Computed values

formula & symmetry & theory & bulk modulus [GPa] \\
\hline
Mg2InSbO6 & R3 & SevenNet-0+D3(BJ) (machine-learned potential) & 154 \\